DFT results

[r²SCAN+rVV10] LaMn4Se8 (lanthanum manganese selenide) (space group R-3m): magnetic moment at the La site = 0.09 μ_B